Simulation summary

HSE06 ΔSCF on r2SCAN+rVV10 geometries gives a surface Al atom (bonded to 3 O, and to C of the adsorbate; 0.3 Å above the adsorbate-free surface's top heavy atom) beside intact adsorbed benzene on clean α-Al2O3(0001) slab (coverage 0.73 per nm²) a ΔBE(Al 2p3/2) vs. the substrate peak of -0.09 eV.
PBEsol ΔSCF on r2SCAN+rVV10 geometries predicts that a surface Al atom (bonded to 6 Ru and 4 Al, and to Mg of the adsorbate; 0.1 Å below the adsorbate-free surface's top heavy atom) beside reacted MgCp2 (split into C5H5Mg (on Al and Ru) and C5H5 (on Ru)) on pristine RuAl (110) facet (coverage 1.00 per nm²) (remark: its lab check passed, but had no case like this; other products may be lower) has a ΔBE(Al 2p3/2) vs. the substrate peak of 0.10 eV.